{"compound": "Cl_Ni at the (111) twin boundary of MnP-type NiSi", "system": "substituting for Ni 0.6 Å from the boundary plane, one solute atom per 1.14 nm²", "method": "DFT (r2SCAN)", "remark": "not checked against measurements; the solute relaxes over 1 Å off that site", "segregation energy from substitutional solution in the NiSi bulk (negative when the solute is bound) [eV]": -1.47}